RPBE predicts that S solute at a symmetric Σ11 (332)/[1-10] tilt boundary in BCC Mo (solute coverage of 1.07 nm⁻²) (remark: the same calculation in r2SCAN missed its lab check) has a segregation energy at the most favorable segregation site, referenced to the lowest-energy bulk Mo site (negative means segregation is favorable) of -1.96 eV.